Computed values

| Compound | Symmetry | Method | Formation energy [eV per atom] |
|---|---|---|---|
| Hf5O9S | P21/c | r²SCAN | -3.56 |
| AgAl5Te2Se6 | C2 | r²SCAN+rVV10 | -0.79 |
| Fe3AlSi5 | Cmm2 | r²SCAN | -0.23 |
| ReRh | Pmma | r²SCAN | -0.20 |
| CaLa2Sb2 | P4/mbm | r²SCAN+rVV10 | -1.27 |
| Sc8C2N3 | C2/m | r²SCAN | -1.26 |
| InAlO3 | C2/m | r²SCAN | -2.54 |
| CaSc8SiS10 | P1 | r²SCAN | -2.07 |